Simulation summary

Compound  Symmetry  System  Method  Remark  Result
amorphous Al2Ti  -  melt-quenched  r2SCAN on PBEsol geometries  a learned potential made the glass  density of states at the Fermi level 0.61 states/(eV atom); energy above the Cmmm crystal 0.253 eV/atom
gaseous ReO  -  name: rhenium monoxide  PBE0-D3(BJ)//ωB97X-D3(BJ)  a ground state's spin is unsure; lacks the spin-orbit correction  vertical ionization energy 8.24 eV
fluorine-on-oxygen substitutional defect in amorphous indium-gallium-zinc oxide (In:Ga:Zn molar ratio of 3:2:1)  -  O site, originally CN = 3 with r(O–In) = 2.08, 2.13, 2.27 Å  HSE06 (relaxed in HSE06)  a learned potential made the glass; not checked against measurements; one site in one model  reaction energy of filling the O vacancy (negative if favourable) (from ½F2, charge 0 when empty and +1 when filled, Fermi level at the conduction band minimum) -4.15 eV; reaction energy of filling the O vacancy (negative if favourable) (from ½F2, charge +2 when empty and +1 when filled, Fermi level at the conduction band minimum) -4.78 eV
antiparallel bilayer of CdI2-type CaCl2 on InSe in AbbA CbA stacking  -  site order bottom to top, uppercase = anion, coherently strained layers  rev-vdW-DF2  not checked against measurements  valence band maximum relative to the vacuum above -6.005 eV; conduction band minimum relative to the vacuum above -4.549 eV
elementary step MoCl4* → MoCl3* + Cl* on Cl-covered Mo(110) with 8.0 preadsorbed Cl atoms per nm²  -  periodic surface cell of 1.12 square nanometres  harmonic transition-state theory on r2SCAN+rVV10//rev-vdW-DF2  the same calculation in rev-vdW-DF2 missed its lab check on clean surfaces' barriers; the layer rearranges into a higher form than its reference, and a lower one may exist; an adsorbed state may be short-lived; the barrier may be far too high, as the path may not begin at the reactant's lowest pose; may be too fast, as any rise to the separated fragments isn't counted  log10 of the forward rate constant in s⁻¹ (200 °C) 9.2; log10 of the forward rate constant in s⁻¹ (300 °C) 9.9; log10 of the forward rate constant in s⁻¹ (400 °C) 10.3
Si(110), with one H on each top Si atom, after adsorbing 3.2 HF per nm²  -  removal of one surface atom as SiF2(g), 1.25 nm² cell  rev-vdW-DF2//r2SCAN+rVV10  not checked against measurements; a rebuilt layer, which a real surface needn't reach; an upper bound  removal energy (at the easiest site found, with any ligands taken from the surface) 1.81 eV
the gas-phase silylation NiCl2 + Si2H6 → Ni(SiH3)Cl + SiH3Cl  -  -  PW6B95-D3(BJ)//ωB97X-D3(BJ) (ωB97X-V for some structures)  not checked against measurements  activation enthalpy at 298 K (from separated reactants, triplet path) 36.1 kJ/mol
heavily Sn-doped Si3Ge (P-4m2) with 1.56% substitution on the Ge sublattice (1.9×10²⁰ cm⁻³)  -  atomically ordered alloy, neutral dopants on a regular lattice, r2SCAN cell of the dopant-free crystal, SOC off  LAK on r2SCAN geometries  the same calculation in HSE06 missed its lab check  computed change in the band gap on doping (between the host-like band edges) -0.009 eV
reaction SiH3I* → SiH2I* + H* on Si-terminated ZrSi2(021) (axes c < a < b)  -  -  optB88-vdW//rev-vdW-DF2  the same calculation in rev-vdW-DF2 missed its lab check  activation barrier from the adsorbed reactant 0.29 eV; energy of the transition state relative to the gas-phase reactant -0.31 eV
hydroxylated α-Al2O3(0001), with 15.3 bridging OH per nm², after adsorbing 2.9 HCl per nm²  -  1.37 nm² cell  r2SCAN+rVV10  -  highest occupied level of the slab's upper half (relative to vacuum) -7.83 eV; lowest unoccupied level of the slab's upper half (relative to vacuum) -1.94 eV
the gas-phase oxidative addition WCp2 + SiH2Cl2 → WH(SiHCl2)Cp2  -  -  transition-state theory with Eckart tunneling on ωB97M-V//ωB97X-D3(BJ)  this method missed its lab check on rates; part of the path wasn't followed, so the barrier may be higher; needs a change of spin, so may be far slower; overstated, as the saddle lies below the reactants; may be far slower at low pressure; strong spin-orbit coupling is left out  log10 of the reaction probability per collision (100 °C, triplet path, high-pressure limit) -6.8; log10 of the reaction probability per collision (200 °C, triplet path, high-pressure limit) -6.6; log10 of the reaction probability per collision (300 °C, triplet path, high-pressure limit) -6.5; log10 of the reaction probability per collision (400 °C, triplet path, high-pressure limit) -6.4
gas-phase electron-impact dissociative ionization Ca(O2CH)2 + e⁻ → O2CH⁺ (rearranged) + Ca(O2CH) + 2e⁻  -  -  CCSD(T)//ωB97X-D3(BJ)  not checked against measurements  thermochemical threshold energy at 0 K 13.39 eV
bixbyite diindium trioxide  -  Va_In center, 6-fold O-coordinated In site, mean distance 2.18 Å, total magnetic moment 1 μB for q = -2 and 0 μB for q = -3, metastable configuration for q = -2  DD-r2SCAN  one charge is never the lowest (negative U); the host also self-traps holes; from an extrapolated curve; such barriers missed their lab check, and real ones can be far lower  classical capture barrier from the configuration-coordinate curves (hole capture at charge -3) 0.47 eV
surface dissociation step CH3N(CH3)CHCH(CH3)O* + * → CH3CHCHN(CH3)CH3* + O* on Ni/Si-terminated NiSi(111)  -  -  r2SCAN+rVV10//rev-vdW-DF2  not checked against measurements  reaction energy (each species adsorbed separately) -1.15 eV
SiHCl3 adsorbate on CoSi2(111), Si-terminated  -  -  r2SCAN+rVV10//rev-vdW-DF2  the same calculation in rev-vdW-DF2 missed its lab check on binding energies  harmonic free energy of adsorption at 10 Pa (200 °C) 0.78 eV; harmonic free energy of adsorption at 10 Pa (300 °C) 1.02 eV; harmonic free energy of adsorption at 10 Pa (400 °C) 1.25 eV
atomic H adlayer on Si-terminated Mo5Si3(110)  -  periodic surface cell of 1.01 square nanometres  rev-vdW-DF2  -  work function (1.0 per nm²) 4.91 eV; mean Bader charge per adsorbate (1.0 per nm²) -0.38 e; work function (4.0 per nm²) 4.83 eV; mean Bader charge per adsorbate (4.0 per nm²) -0.43 e; work function (6.0 per nm²) 4.82 eV; mean Bader charge per adsorbate (6.0 per nm²) -0.49 e
Ga-doped wurtzite Al0.67Sc0.33N with Ga on 8.33% of cation sites  -  (0001) thin film under 0% biaxial strain, one quasirandom Al28Sc16Ga4N48 supercell, monodomain state  r2SCAN+rVV10  -  clamped-ion piezoelectric constant e33 -0.55 C/m²; internal-strain part of the piezoelectric constant e33 3.01 C/m²; clamped-ion elastic constant C33 363 GPa
Cu (copper)  Fm-3m  Mg-B pair (Mg on Cu's site and interstitial B), 108-site supercell, pair separation 4.07 Å, 1 common host neighbor, B coordinated by 6 Cu  PBEsol on rescaled r2SCAN geometries  not checked against measurements; the lone B has another site of nearly the same energy; may not be converged with the k-mesh  binding energy (positive if they attract) 0.000 eV
α-calcium digermanide  -  r2SCAN-optimized geometry  PBEsol  -  product ρλ of resistivity and mean free path (constant mean free path, along a) 66.6 ×10⁻¹⁶ Ω m²; product ρλ of resistivity and mean free path (constant mean free path, along c) 92.7 ×10⁻¹⁶ Ω m²; product ρλ of resistivity and mean free path (constant mean free path, from the conductivity's mean over directions) 73.5 ×10⁻¹⁶ Ω m²
adsorbed layer of Ti atoms on N/Ti-terminated TiN(100)  -  periodic surface cell of 1.07 square nanometres  RPBE//rev-vdW-DF2  not checked against measurements; lies above a mixture of thinner and denser layers in rev-vdW-DF2  mean formation energy per adsorbate (3.7 per nm², against Ti(s)) 1.04 eV; mean formation energy per adsorbate (5.6 per nm², against Ti(s)) 0.85 eV; mean formation energy per adsorbate (9.3 per nm², against Ti(s)) 0.47 eV
CHCCHCC adsorbed on Ru(0001)  -  -  r2SCAN+rVV10//rev-vdW-DF2  the same calculation in rev-vdW-DF2 missed its lab check  formation energy (against CH4(g) and H2(g)) 5.71 eV
AlAs (aluminium arsenide)  -  Se_As center, charge state +1, free-carrier scattering neglected, defect concentration 1 × 10²⁰ cm⁻³  r2SCAN + T-matrix and Boltzmann transport  this method missed its lab check on dopants that give free carriers; the defect's scattering is probably a little low; the change in the bonds probably reaches beyond the atoms calculated  lattice thermal conductivity at 300 K (with only the defect's force-constant change) 87.6 W/(m K)
gadolinium and titanium co-doped monoclinic ZrO2 (P21/c) on 12.5% and 6.25% of cation sites respectively, with 3.12% of O sites vacant for charge compensation  -  unstressed, disorder represented by a single Zr26Gd4Ti2O62 quasirandom cell  LDA  not checked against measurements; the polar phase is strongly distorted  energy relative to the polar Pca21 phase -4.6 meV per formula unit
clean (110) surface of molybdenum in comparison with amorphous SiO2 bearing 4.1 OH per square nanometer  -  initial uptake of MoCl5 after the inhibitor trimethoxy(phenyl)silane (100 Pa; a layer with a one-molecule gap in each cell wherever it stays), p_precursor = 10 Pa  transition-state theory on r2SCAN+rVV10 (no better than guessing on published processes)  this method missed its lab check on sticking probabilities; first steps on ideal surfaces, not a film's selectivity; one patch of a glass that a learned potential made; the slab has a lower form; this approach missed its lab check on selectivity; uptake on Mo(110) may be too high; uptake on SiO2 may be too low  log10 of the uptake rate on Mo(110) over that on SiO2 (250 °C) 1.0; log10 of the uptake rate on Mo(110) over that on SiO2 (400 °C) 1.8; log10 of the uptake rate on Mo(110) over that on SiO2 (550 °C) 2.2